Simulation summary

crystal  case  functional  remark  result
amorphous InGaZnO4 of low density (4.75 g/cm³)  Ga atom (with a share of the trapped electrons; neighbours O at 1.89, 1.93 and 1.94 Å; nearest metal Zn at 2.82 Å; 1.9 Å from the defect) at an O vacancy (charge 0; the missing O was bonded to 2 In, 1 Ga and 1 Zn; nearest metals Zn at 1.8 Å, Ga at 1.9 Å, In at 2.6 Å, In at 2.6 Å and Ga at 3.3 Å)  LAK ΔSCF on r2SCAN geometries  not checked against measurements; a learned potential made the glass  Ga 2p chemical shift in binding energy, referenced to the average of all Ga sites in the defect-free film -0.92 eV
non-crystalline Ga2O3  metal with a share of the trapped electrons at an O vacancy holding one H (charge -1; with two electrons trapped on metals)  LAK ΔSCF on r2SCAN geometries  not checked against measurements; a learned potential made the glass; without the cell's charged background, about 0.2 eV higher per unit of positive charge; some sites include a lasting rearrangement of the glass; most sites are probably less stable than at charge +1  average Ga 2p chemical shift at 22 gallium sites from the mean gallium binding energy in the defect-free film -0.42 eV; Ga 2p binding energy minus its mean value in the defect-free film (minimum over 22 Ga sites) -1.35 eV; XPS binding-energy shift of Ga 2p from the gallium average in the defect-free film (highest value among 22 sites where the probed atom is Ga) -0.02 eV
a-InGaZnO (In:Ga:Zn = 2:1:2)  Ga atom (neighbours O at 1.83, 1.86, 1.86 and 1.86 Å; nearest metal Zn at 3.02 Å), defect-free, melt-quenched sample 2  r2SCAN ΔSCF  not checked against measurements; a learned potential made the glass  Ga 2p chemical shift in binding energy, referenced to the average of all Ga sites in the defect-free film -0.01 eV
amorphous gallium zinc oxide with an atomic Ga:Zn ratio of 5:1  Ga atom (with a share of the trapped electrons; neighbours O at 1.90, 1.92 and 1.99 Å; nearest metal Ga at 2.48 Å; 3.2 Å from the defect) at interstitial H (charge -1; as a hydroxyl; nearest metals Ga at 2.6 Å, Zn at 2.7 Å, Ga at 3.1 Å, Ga at 3.2 Å and Ga at 3.3 Å)  HSE06 ΔSCF on r2SCAN geometries  not checked against measurements; a learned potential made the glass; metals trap two of the electrons, and in HSE06 such forms are almost never as stable as charge +1; includes a lasting rearrangement of the glass; without the cell's charged background, about 0.2 eV higher per unit of positive charge  Ga 2p chemical shift in binding energy, referenced to the average of all Ga sites in the defect-free film -0.31 eV
amorphous indium gallium oxide with an atomic In:Ga ratio of 1:5  Ga atom (with a share of the trapped electrons; neighbours O at 1.84, 1.89 and 2.03 Å; nearest metal Ga at 2.57 Å; 1.54 Å from the defect) at an O vacancy (charge 0; the missing O was bonded to 3 Ga; nearest metals Ga at 1.4 Å, Ga at 1.5 Å, Ga at 2.3 Å, Ga at 2.7 Å and Ga at 3.4 Å)  HSE06 ΔSCF on r2SCAN geometries  not checked against measurements; a learned potential made the glass; includes a lasting rearrangement of the glass  Ga 2p chemical shift in binding energy, referenced to the average of all Ga sites in the defect-free film -0.15 eV
a-InGaZnO (In:Ga:Zn = 1:2:1)  Ga atom (neighbours O at 1.81, 1.86 and 1.92 Å; H at 1.55 Å; nearest metal Zn at 2.99 Å; 1.55 Å from the defect) at an O vacancy holding one H (charge -1; as H on metal; the missing O was bonded to 3 In and 1 Ga; nearest metals Ga at 2.3 Å, In at 2.3 Å, In at 2.4 Å, In at 2.5 Å and Zn at 3.1 Å)  LAK ΔSCF on r2SCAN geometries  not checked against measurements; a learned potential made the glass; it may ionize in a larger cell; metals trap two of the electrons, and in HSE06 such forms are almost never as stable as charge +1; includes a lasting rearrangement of the glass; without the cell's charged background, about 0.2 eV higher per unit of positive charge  Ga 2p chemical shift in binding energy, referenced to the average of all Ga sites in the defect-free film -0.10 eV
amorphous In-Ga-Zn oxide (In:Ga:Zn = 2:3:1)  random atom, defect-free  HSE06 ΔSCF on r2SCAN geometries  not checked against measurements; a learned potential made the glass  avg. ΔBE(Ga 2p) (4 sites, vs. mean Ga BE of the defect-free film) 0.21 eV; Ga 2p core-level binding energy shift relative to the Ga average in the defect-free film (minimum over 4 sites) -0.15 eV; Ga 2p binding energy minus its mean over Ga atoms in the defect-free film, highest of 4 sites 0.52 eV; 1-standard-deviation spread of the Ga 2p XPS chemical shift over 4 sites 0.28 eV; avg. ΔBE(In 3d) (4 sites, vs. mean In BE of the defect-free film) -0.27 eV; In 3d core-level binding energy shift relative to the In average in the defect-free film (minimum over 4 sites) -0.65 eV
amorphous indium gallium oxide with an atomic In:Ga ratio of 1:2  Ga atom (neighbours O at 1.81, 1.84, 1.93 and 2.15 Å; H at 1.72 Å; nearest metal Ga at 2.80 Å; 1.72 Å from the defect) at an O vacancy holding two H (charge +2; as one H on metal and a hydroxyl; the missing O was bonded to 4 Ga; nearest metals Ga at 1.8 Å, Ga at 2.0 Å, Ga at 2.2 Å, Ga at 2.2 Å and Ga at 3.3 Å)  LAK ΔSCF on r2SCAN geometries  not checked against measurements; a learned potential made the glass; without the cell's charged background, about 0.2 eV higher per unit of positive charge  Ga 2p chemical shift in binding energy, referenced to the average of all Ga sites in the defect-free film -0.01 eV
amorphous In-Ga-Zn oxide (In:Ga:Zn = 1:3:2)  Ga atom (neighbours O at 1.84, 1.88, 1.94, 1.99 and 2.08 Å; nearest metal Ga at 2.84 Å), defect-free, quenched sample 3  LAK ΔSCF on r2SCAN geometries  not checked against measurements; a learned potential made the glass  Ga 2p chemical shift in binding energy, referenced to the average of all Ga sites in the defect-free film 0.16 eV
a-InGaZnO (In:Ga:Zn = 1:1:2)  Ga atom (neighbours O at 1.82, 1.83 and 1.85 Å; H at 1.67 Å; nearest metal Zn at 2.97 Å; 1.67 Å from the defect) at an O vacancy holding one H (charge -1; as H on metal; the missing O was bonded to 1 Ga and 2 Zn; nearest metals Ga at 1.8 Å, Zn at 2.0 Å, Zn at 2.6 Å, Zn at 3.2 Å and Zn at 3.7 Å)  HSE06 ΔSCF on r2SCAN geometries  not checked against measurements; a learned potential made the glass; it may ionize in a larger cell; metals trap two of the electrons, and in HSE06 such forms are almost never as stable as charge +1; includes a lasting rearrangement of the glass; without the cell's charged background, about 0.2 eV higher per unit of positive charge  Ga 2p chemical shift in binding energy, referenced to the average of all Ga sites in the defect-free film 0.39 eV
a-InGaZnO (In:Ga:Zn = 4:2:3)  Ga atom (neighbours O at 1.79, 1.81, 1.87 and 1.88 Å; nearest metal Ga at 2.94 Å; 2.78 Å from the defect) at interstitial H (charge +1; as a hydroxyl; nearest metals Zn at 2.5 Å, Zn at 2.5 Å, In at 2.5 Å, Ga at 2.8 Å and Ga at 2.8 Å)  HSE06 ΔSCF on r2SCAN geometries  not checked against measurements; a learned potential made the glass; without the cell's charged background, about 0.2 eV higher per unit of positive charge  Ga 2p chemical shift in binding energy, referenced to the average of all Ga sites in the defect-free film 0.12 eV
a-InGaZnO (In:Ga:Zn = 1:3:6)  Ga atom (with a share of the trapped electrons; neighbours O at 1.87, 1.92 and 1.92 Å; nearest metal Zn at 2.56 Å; 1.68 Å from the defect) at an O vacancy (charge 0; the missing O was bonded to 1 In, 1 Ga and 2 Zn; nearest metals Ga at 1.7 Å, Zn at 1.7 Å, Zn at 1.9 Å, In at 2.8 Å and Ga at 3.5 Å)  r2SCAN ΔSCF  not checked against measurements; a learned potential made the glass  Ga 2p chemical shift in binding energy, referenced to the average of all Ga sites in the defect-free film -0.35 eV